InSe(0001) (P-6m2)/rhombohedral Al4C3(0001) heterojunction / r²SCAN+rVV10 with HSE06 band edges / E_v(InSe) - E_v(Al4C3) -0.83 eV / E_c(InSe) - E_c(Al4C3) -1.87 eV
MgLa deposited on Ge(111) / r2SCAN / interface energy E_int -1.97 J/m2
tetragonal ZnSiAs2(101) with a tetragonal AgGaS2(101) overlayer / r²SCAN+rVV10 / reversible work per unit area to separate the interface into two free surfaces 0.82 J/m2 / minimum distance across the interface 2.38 Å / dipole-induced energy shift at the interface -0.06 eV
crystalline MoTa/a-ZrO2 stack, with 2 O/nm² at the interface / r²SCAN with HSE06 band edges (remark: a learned potential made the glass; doubtful) / φ_Bp 3.97 eV
bcc Ta(100) with a cubic TaN(100) overlayer / r²SCAN+rVV10 / work per unit area to separate the interface into two free surfaces 3.06 J/m2 / minimum interfacial distance 2.19 Å / work function difference (TaN minus Ta) -0.79 eV
Fm-3m LaSe(100) on P63/mmc Ti2AlC(0001) / r²SCAN+rVV10 / work per unit area to separate the interface into two free surfaces 1.98 J/m2 / minimum interfacial distance 2.65 Å / work function difference (LaSe minus Ti2AlC) -2.52 eV
orthorhombic PdSi(011) contact to foordite SnNb2O6(100) / r²SCAN+rVV10 with HSE06 band edges (remark: this method failed a lab check: a barrier's change between two metals on one substrate) / φ_Bn 0.60 eV / φ_Bp 1.88 eV
cubic MgAl2O4(100) with a tetragonal AgGaS2(101) overlayer / r²SCAN+rVV10 / minimum interfacial distance 1.83 Å
fluorite CaF2(111)/monoclinic LaNbO4(22-1) heterojunction / r²SCAN+rVV10 with HSE06 band edges / E_v(CaF2) - E_v(LaNbO4) -2.44 eV / E_c(CaF2) - E_c(LaNbO4) 1.79 eV
cubic TaC(100) with a tetragonal MgF2(110) overlayer / r²SCAN+rVV10 (remark: this method missed its lab check) / zero-frequency relative permittivity of the film's bulk crystal in the out-of-plane direction 5.29 / bulk high-frequency dielectric constant of the film material along the film normal 1.96
P63/mmc Zr2N2S(0001) on Pnma TaVO5(010) / r²SCAN+rVV10 / work per unit area to separate the interface into two free surfaces 0.89 J/m2 / minimum interfacial distance 2.03 Å / dipole-induced potential shift at the interface -0.88 eV
monoclinic CuAl(001) contact to orthorhombic In4Se3(010) / r²SCAN+rVV10 with HSE06 band edges (remark: this method failed a lab check: a barrier's change between two metals on one substrate) / φ_Bn 0.14 eV / φ_Bp 0.48 eV